Calculated properties

crystal & space group & case & functional & result \\
\hline
cubic SiTe$_{2}$ & Pa-3 & - & r2SCAN meta-GGA & density of states within about 0.4 eV of the Fermi level 0.536 states/eV per atom \\
Hf3IrPdIn3 & P-6 & - & SevenNet-l3i5 (machine-learned potential) & lowest optical phonon at the zone centre (negative if imaginary) 52.10 cm⁻¹ \\
AlSe & - & atomically thin sheet, ε$_{biax}$ = +1% in plane & r2SCAN meta-GGA & electron affinity 3.76 eV \\
triclinic ordered AuAl$_{0.5}$Ga$_{0.5}$S$_{0.5}$Se$_{1.5}$ & P1 & in the Ag$_{2}$AlGaSSe$_{3}$ lattice & M06-HF & computed smallest direct gap 7.731 eV \\
monoclinic PbTiGeO$_{5}$ & C2/c & - & HSE06 hybrid DFT & computed smallest direct gap 3.114 eV; median energy of the optical transitions 7.654 eV \\
monoclinic YIrAgAl$_{5}$ & C2/m & +1% uniaxial deformation along [010] & r²SCAN+D3(BJ) & volume 17.9 Å³ per atom \\
monoclinic In$_{4}$AlN$_{3}$Sb$_{2}$ & Cm & - & r²SCAN-L & density of states within about 0.2 eV of the Fermi level 0.146 states/eV per atom \\
orthorhombic SbNO & I2$_{1}$2$_{1}$2$_{1}$ & under uniaxial strain of -4.5% in the [001] direction, other dimensions fixed & DFT-LDA & mean electron mass 0.39 electron masses \\